Calculated properties

- bare Mo(110) versus 4H-SiC(0001), with one OH on each top Si atom, initial uptake of MoOCl4 with no inhibitor, at 10 Pa precursor: transition-state theory on rev-vdW-DF2//r2SCAN+rVV10 (no better than guessing on published processes) (remark: this method missed its lab check on sticking probabilities; first steps on ideal surfaces, not a film's selectivity; this approach missed its lab check on selectivity; uptake on Mo(110) may be too high; uptake on hydroxylated SiC may be too high) log₁₀ of the uptake selectivity ratio, Mo(110) over hydroxylated SiC, at 250 °C 12.1, log₁₀ of the uptake selectivity ratio, Mo(110) over hydroxylated SiC, at 400 °C 10.6, log₁₀ of the uptake selectivity ratio, Mo(110) over hydroxylated SiC, at 550 °C 9.6